First-principles data

compound & symmetry & system & method & remark & principal component of A(¹⁷O) with the smallest absolute value [MHz] & ¹⁷O HFC principal value A$_{ii}$ (second largest in magnitude) [MHz] & principal component of A(¹⁷O) with the largest absolute value [MHz] & core spin-polarisation contribution to A$_{iso}$(¹⁷O) [MHz] \\
\hline
wurtzite ZnO & P63mc & Ag on Zn's site next to F on O's site, charge +1, spin 1/2, about Cs symmetry, nucleus: O with 4 Zn at 1.94 to 2.04 Å, 3.04 Å from the atom with the most spin & HSE06 & - & -7.10 & -7.16 & -14.1 & 1.65 \\
m-hafnium oxide & - & Ca$_{Hf}$-N$_{O}$, charge 0, spin 1/2, on the O site with 3 Hf at a mean 2.08 Å, about C1 symmetry, nucleus: O with 3 Hf at 2.02 to 2.12 Å, 2.61 Å from the atom with the most spin & HSE06 & - & -1.56 & -1.80 & -9.78 & 1.83 \\
monoclinic zirconia & P2$_{1}$/c & Rh$_{Zr}$ center, charge +1, spin 1, about C1 symmetry, nucleus: O with 1 Rh at 1.91 Å and 2 Zr at 2.13 to 2.14 Å, 1.91 Å from the atom with the most spin, mean of 2 alike & HSE06 & - & 1.88 & 4.56 & -23.3 & 5.61 \\
ordered Hf$_{0.5}$Zr$_{0.5}$O$_{2}$ & Pc & La$_{Hf}$-V$_{O}$, polar orthorhombic phase, Hf and Zr in alternate (001) planes, charge +2, spin 1/2, on the O site with 2 Hf and 1 Zr at a mean 2.11 Å, about C1 symmetry, nucleus: O with 1 Hf at 2.01 Å, 1 Zr at 2.15 Å and 1 La at 2.46 Å, 2.33 Å from the atom with the most spin & HSE06 & the defect's images may have set the spin's place & 8.65 & 9.62 & -141 & 43.0 \\
rutile germanium dioxide & - & Mo$_{Ge}$ center, charge 0, spin 1, about D2h symmetry, nucleus: O with 3 Ge at 1.88 to 1.91 Å, 3.93 Å from the atom with the most spin, mean of 8 alike & HSE06 & - & -0.66 & -0.73 & -1.35 & 0.06 \\
α-alumina & R-3c & Pt$_{Al}$ center, charge -2, spin 1/2, about C1 symmetry, nucleus: O with 4 Al at 1.86 to 2.01 Å, 2.9 Å from the atom with the most spin & HSE06 & this charge is never the stable one & -15.7 & -15.8 & -26.0 & 2.28 \\
anatase titanium dioxide & I4$_{1}$/amd & Y$_{Ti}$-H$_{i}$, charge +1, spin 1/2, about Cs symmetry, nucleus: O with 2 Ti at 2.13 Å and 1 Y at 2.34 Å, with the most spin & HSE06 & a lower, rearranged state exists & 80.6 & 83.1 & -310 & 112 \\
B1 magnesium oxide & - & Ti$_{Mg}$-V$_{Mg}$, charge +2, spin 1, about C2v symmetry, nucleus: O with 6 Mg at 2.08 to 2.14 Å, 2.95 Å from the atom with the most spin, mean of 4 alike & HSE06 & HSE06, which gave the structure, may spread the hole too far & 1.51 & 1.54 & -6.16 & 2.05 \\